{"formula": "Cu4TiS4", "sg": "R3m", "case": "no spin", "xc": "r²SCAN+rVV10", "calculated band gap [eV]": 0.8}
{"formula": "Cs2KYBr6", "sg": "Fm-3m", "xc": "HSE06", "calculated min. direct gap [eV]": 5.59}